Computed values

B₂Ca₃Pd₇ [#166]; r²SCAN; bare Drude plasma energy: 3.05 eV; minimum unscreened ħω_p over polarizations: 2.46 eV; lowest plasmon frequency: 9.31 eV; localized surface plasmon resonance quality factor −ε_1/ε_2 at 633 nm: 0.22; percentage of solar radiation absorbed by an opaque slab: 40 %; VLT (10 nm film): 28 %
BaSrAuZn [Amm2]; r²SCAN; bare Drude plasma energy: 3.32 eV; minimum unscreened ħω_p over polarizations: 2.26 eV; lowest plasmon frequency: 7.55 eV; localized surface plasmon resonance quality factor −ε_1/ε_2 at 633 nm: 0.88; percentage of solar radiation absorbed by an opaque slab: 37 %; VLT (10 nm film): 49 %
RhPt2Cu [Cmmm]; r²SCAN; bare Drude plasma energy: 7.44 eV; minimum unscreened ħω_p over polarizations: 6.92 eV; localized surface plasmon resonance quality factor −ε_1/ε_2 at 633 nm: 1.0; percentage of solar radiation absorbed by an opaque slab: 21 %; VLT (10 nm film): 19 %; hyperbolic bandwidth: 0.00 eV
Ag₃Sc₂Y₃ [#71]; r²SCAN; bare Drude plasma energy: 3.22 eV; minimum unscreened ħω_p over polarizations: 2.59 eV; lowest plasmon frequency: 11.64 eV; localized surface plasmon resonance quality factor −ε_1/ε_2 at 633 nm: 0.39; percentage of solar radiation absorbed by an opaque slab: 41 %; VLT (10 nm film): 40 %
PdRu₅Y₆ [#71]; r²SCAN; bare Drude plasma energy: 5.27 eV; minimum unscreened ħω_p over polarizations: 4.89 eV; lowest plasmon frequency: 11.40 eV; localized surface plasmon resonance quality factor −ε_1/ε_2 at 633 nm: 0.27; percentage of solar radiation absorbed by an opaque slab: 41 %; VLT (10 nm film): 39 %
CCoGaY₂ [#123]; r²SCAN; bare Drude plasma energy: 2.83 eV; minimum unscreened ħω_p over polarizations: 2.49 eV; lowest plasmon frequency: 14.57 eV; localized surface plasmon resonance quality factor −ε_1/ε_2 at 633 nm: 0.03; percentage of solar radiation absorbed by an opaque slab: 44 %; VLT (10 nm film): 26 %
MoTi₃Zn [#63]; r²SCAN; bare Drude plasma energy: 2.55 eV; minimum unscreened ħω_p over polarizations: 2.14 eV; lowest plasmon frequency: 17.04 eV; localized surface plasmon resonance quality factor −ε_1/ε_2 at 633 nm: 0.12; percentage of solar radiation absorbed by an opaque slab: 37 %; VLT (10 nm film): 16 %
CoZn [#129]; r²SCAN; bare Drude plasma energy: 6.95 eV; minimum unscreened ħω_p over polarizations: 6.40 eV; lowest plasmon frequency: 14.12 eV; localized surface plasmon resonance quality factor −ε_1/ε_2 at 633 nm: 0.34; percentage of solar radiation absorbed by an opaque slab: 33 %; VLT (10 nm film): 24 %